First-principles data

[r2SCAN meta-GGA] Pd8Si2P (space group C2/m): principal EFG component Vzz at the Si site = -1.33 ×10²¹ V/m², electric field gradient asymmetry η at the silicon nucleus = 0.21, principal EFG component Vzz at the P site = 0.42 ×10²¹ V/m², electric field gradient asymmetry η at the phosphorus nucleus = 0.40